Calculated properties

compound; space group; case; method; remark; formation energy [eV]
Zr3CrAl2C2; P3m1; neutral Al-on-Zr antisite (site 1 of 3), 32-atom cell, from the pure elements; PET-OMat-S (machine-learned potential); -; 1.8
Zr4AlC3; P63/mmc; neutral C vacancy (site 1 of 2), 48-atom cell, from the pure elements; HSE06 hybrid DFT; doubtful: it includes the strain energy of another functional's geometry; 1.8
Ca6Al2O; C2/m; neutral Al vacancy, 36-atom cell, from the pure elements; MACE-MPA-0 (machine-learned potential); -; 1.2
hafnium(IV) sulfide; Fd-3m; neutral interstitial oxygen, S-rich limit, 24-atom supercell; DFT (PBEsol); -; -1.0
NiIr9Cr2; P4/mmm; neutral nickel-on-chromium antisite defect, 48-atom supercell, elemental reference states; r2SCAN+rVV10; doubtful; 1.3
Sn5Au2Sr5; C2/m; neutral missing strontium atom (next to 1 Au, 8 Sn and 5 Sr), 36-atom supercell, elemental reference states; DFT (PBEsol); -; 2.3
Al6AgCa; P4/mmm; neutral missing calcium atom, 32-atom supercell, elemental reference states; DFT (PBEsol); -; 2.6
Pb8S4Se3Te; P-1; neutral missing lead atom (site 3 of 4), 32-atom supercell, elemental reference states; r2SCAN meta-GGA; -; 2.5
Hg3SSeTe; Imm2; neutral missing mercury atom (next to 2 Se and 2 Te), 30-atom supercell, elemental reference states; DFT (PBEsol); -; 1.4
Mo3NbTa2; P4/mmm; neutral molybdenum-on-niobium antisite defect, 24-atom supercell, elemental reference states; N12; -; 0.0
Sn4InPd3Sr2; P-4m2; neutral native indium interstitial, 30-atom supercell, elemental reference states; BEEF-vdW; doubtful: it includes the strain energy of another functional's geometry; 1.5
Sc4Pd2AgGa; R-3m; neutral Ag vacancy, 32-atom cell, from the pure elements; SG4; doubtful: it includes the strain energy of another functional's geometry; 1.1
Pd2PtBa; C2/m; neutral missing palladium atom, 36-atom supercell, elemental reference states; DFT (PBEsol); -; 1.5
NiIrY2; Fm-3m; neutral missing yttrium atom, 32-atom supercell, elemental reference states; DFT (PBEsol); -; 3.3
SrGe2I6; -; neutral germanium-on-iodine antisite defect (next to 1 Ge and 2 Sr) in a sheet, 27-atom supercell, elemental reference states; PET-OMat-S (machine-learned potential); -; 4.1
Ni3Mn2Ge; R-3m; neutral interstitial oxygen, 24-atom supercell, elemental reference states; r2SCAN+rVV10; doubtful: it includes the strain energy of another functional's geometry; -1.0